First-principles data

r²SCAN run on tetragonal CoRuSc₄ (I422), neutral Sc on the Co site (ScCo), 24-atom host supercell finished: density of states within about 0.4 eV of the Fermi level = 1.014 states/eV per atom
r²SCAN run on monoclinic KNaO₂Tl₂ (Cm) finished: formation energy = -1.07 eV per atom
PET-MAD-S 1.6 (machine-learned potential) run on orthorhombic AgBa₂ (Pnma) finished: volume = 46.7 Å³ per atom
r²SCAN run on NbRuIr2 (P4/mmm), neutral Ir vacancy, 32-atom cell finished: mean outward shift of the defect site's first shell of neighbours = -0.023 Å, largest shift of a host atom = 0.052 Å
HSE06 run on monoclinic Fe₈MnPt₃ (P2/m), Au on the Pt site (AuPt) (next to 11 Fe and 1 Mn), 1 out of 6 (remark: not the ground state) finished: density of states within about 0.4 eV of the Fermi level = 0.323 states/eV per atom, spin polarisation near the Fermi level = -49.19 %, net spin moment of the cell = 58.89 μB, largest spin moment on one atom = 3.990 μB
PBEsol run on orthorhombic Bi₂O₇Sr₂ (Imma), Ti on the Bi site (TiBi) (site 1 of 2), 1 out of 8 finished: net spin moment of the cell = 1 μB, largest spin moment on one atom = 0.576 μB
PBEsol run on tetragonal NpSbTe (P4/nmm), neutral vacancy on the Np sublattice (VNp), 24-atom host supercell finished: density of states within about 0.4 eV of the Fermi level = 2.081 states/eV per atom, spin polarisation near the Fermi level = 86.39 %, largest spin moment on one atom = 3.509 μB
MACE-MPA-0 (machine-learned potential) run on tetragonal GeIrMg (P4/nmm), Mn on the Ir site (MnIr), 1 out of 8 finished: substitution energy = 0.85 eV
r²SCAN run on AuPtTi, film, in (001) orientation,, approximately 8 Å thick, indexed in the ordered unit cell, with Zn on the outermost Au sites finished: work function = 4.46 eV
CAM-B3LYP+SOC run on trigonal InO₈ScW₂ (P3̄m1), Mo on the W site (MoW), Mo doping level: 25% finished: theoretical widest gap near the Fermi level = 7.712 eV, theoretical gap between filled and empty levels = 7.712 eV
HSE06 run on Hf2AsP (R-3m), W substituting for Hf, 1 in 32 finished: substitution energy = 3.08 eV
r²SCAN run on orthorhombic IrSiY₂ (Amm2), (010) surface plane, 4.1-Å-thick slab finished: surface energy = 1.39 J/m²